First-principles data

With r²SCAN, we obtain for the (C_Si–Ga_Si) defect complex in 4H-SiC (lowest formation energy configuration for each q) (remark: not checked against measurements) a lowest eigenvalue of the elastic dipole tensor in charge state -1, with the Fermi level at the VBM (positive for lattice expansion) of -10.0 eV, a P_2 (principal elastic dipole components ordered P_1 ≤ P_2 ≤ P_3, positive = expansive), q = -1, E_F = E_VBM of -9.2 eV and a maximum principal elastic dipole, charge -1, E_F − E_VBM = 0 (positive for expansion) of -4.1 eV.
With LAK with a full core hole on r2SCAN geometries, we obtain for an O atom (neighbours Zn at 1.92 Å (which has 4 O), Zn at 1.93 Å (4 O), Zn at 1.95 Å (5 O), Zn at 2.07 Å (5 O)) in amorphous Ga-Zn-O with Ga:Zn = 1:2 (melt-quench model no. 6, without defects, 1 eV smearing, energy calibration from the experimental ZnO peak position) (remark: such values missed their lab check; a learned potential made the glass) an O K-edge onset energy (σ = 0.25 Mb) of 532.03 eV, an O K-edge XAS centroid (528–548 eV) of 538.75 eV, an O K-edge XAS peak position (1st of 3 peaks) of 534.2 eV, an absorption peak position E_peak at the O K edge (peak 2 of 3) of 537.5 eV and an energy of the 3rd of 3 peaks in the O K-edge XAS spectrum of 543.3 eV.
With r2SCAN+rVV10, we obtain for the band of the Ru-C stretch of CH bonded to two C and Ru (mixed with the skeletal bend at CH bonded to two C and Ru; the higher in wavenumber of 2 such; one mode per cell) at the reacting site after the step Ru(chd)(CO)3 → Ru(chd)(CO)2* + CO (chd = 1,3-cyclohexadiene) on hydroxylated α-Al2O3(0001), with 15.3 bridging OH per nm² (1.4 nm² cell) (remark: such values missed their lab check in r2SCAN+rVV10; the product may have lower forms; less sure, as it couples to atoms that were held) a wave number (harmonic) of 442 cm⁻¹ and a harmonic vibrational frequency upon H-to-D isotopic substitution of 409 cm⁻¹.
Calculations on an O atom (bonded to 3 Hf at 2.03 to 2.18 Å; 3.8 Å from the defect's centre; 3.9 Å into the amorphous HfO2 from the interface) at an O vacancy (charge -2; 0.5 Å into the amorphous HfO2 from the interface) in a stack of bilayer of a-HfO2 on top of a-Al2O3 with r2SCAN ΔSCF on HSE06 geometries (remark: atoms' shifts narrowly missed their lab check; one small model of the interface; includes a wider rearrangement of the stack) yield an O 1s core-level shift with respect to the mean binding energy in the interior of a-HfO2 without the defect of -0.42 eV.
Calculations on the reaction Al(CH3CH(CH2)CH3)Cl2* → AlCl2* + CH3CH(CH2)CH3* on Al/Cu-terminated η2-CuAl(001) (axes b < c < a) with rev-vdW-DF2 yield an Al-C bond length in the transition state (breaking bond) of 2.80 angstrom, a magnitude of the TS imaginary frequency with the slab atoms held fixed of 41 cm⁻¹, a net QTAIM charge on the adsorbate in the transition state of -0.58 e and a zero-point energy correction to the forward activation energy of -0.04 eV.
Calculations on a Ga atom (bonded to 4 O; 3.33 Å from the defect) at an O vacancy holding two H (charge 0; as two H on metals; the missing O was bonded to 3 Ga; nearest metals Ga at 1.8 Å, Ga at 1.9 Å, Ga at 2.0 Å, Ga at 2.8 Å and Ga at 3.2 Å) in a-Ga2O3 with HSE06 on r2SCAN geometries (remark: such values missed their lab check; a learned potential made the glass) yield a ⁷¹Ga NMR quadrupolar coupling parameter C_Q of -15.4 MHz.
With RPBE, we obtain for vacancy-assisted diffusion of substitutional Pt on Ag sites in 3C-Ag (path: the lowest for long-range travel) an activation energy for migration of 1.07 eV.
With r2SCAN ΔSCF, we obtain for the metal atom (of those within 4 Å) whose 1s level changes most at an O vacancy (charge +2) in amorphous In-Zn-O with In:Zn = 5:1 (remark: not checked against measurements; a learned potential made the glass; without the cell's charged background, about 0.2 eV higher per unit of positive charge; some sites include a lasting rearrangement of the glass) an avg. ΔBE(Zn 2p) (6 Zn sites, vs. mean Zn BE of the defect-free film) of 0.66 eV, a Zn 2p BE shift vs. the defect-free film's Zn mean (lowest of 6 Zn sites) of 0.44 eV and a ΔBE(Zn 2p) relative to the Zn mean in the defect-free film (max of 6 Zn sites) of 0.91 eV.
Calculations on the reaction Si3H8(g) → Si2H5* + SiH3* (dissociative adsorption) at two neighbouring top atoms (bare Si and bare Si) on otherwise H-covered Si(111) (1.15 nm² cell) with transition-state theory on r2SCAN+rVV10 (remark: this method missed its lab check on barriers; a lower path may exist) yield a common logarithm of the barrier-crossing frequency per free site, in s⁻¹, from the gas at 1 Torr and 400 °C of -0.3, a common logarithm of the barrier-crossing frequency per free site, in s⁻¹, from the gas at 1 Torr and 600 °C of 0.1, a common logarithm of the barrier-crossing frequency per free site, in s⁻¹, from the gas at 1 Torr and 800 °C of 0.4, a common logarithm of the barrier-crossing frequency per free site, in s⁻¹, from the gas at 1 Torr and 1000 °C of 0.6, a log10 of the surface reaction rate constant in s⁻¹, starting from the adsorbed state, at 400 °C of 8.8 and a log10 of the surface reaction rate constant in s⁻¹, starting from the adsorbed state, at 600 °C of 9.7.
Calculations on a vanadium-for-Si substitution in Si2N2O (No. 36) (charge 0, spin 1/2, about C1 symmetry, nucleus: Si with 1 O at 1.62 Å and 3 N at 1.71 to 1.73 Å, 2.97 Å from the atom with the most spin) with DD-PBE0 on HSE06 geometries yield an integrated spin magnetization in the atom's Voronoi volume of 0.003 electrons.
With HSE, we obtain for the (Zr_Si–K_i) defect complex in alpha-quartz SiO2 (No. 154) (charge 0, spin 1/2, about C1 symmetry, nucleus: O with 1 Si at 1.58 Å, 1 Zr at 2.02 Å and 1 K at 2.58 Å, 2.02 Å from the atom with the most spin) (remark: this charge is never the stable one) a p-orbital spin population in the atom's PAW sphere of 0.004 electrons.
With r2SCAN-D4//ωB97X-D3(BJ), we obtain for the gas-phase reaction of MoF5 with (CH3)3CNH2 to form Mo((CH3)3CNH)F4 by proton transfer and HF elimination (remark: the same calculation in ωB97M-V missed its lab check on transition metals' reaction enthalpies) a Δ_rH(298 K) of -37.4 kJ mol⁻¹.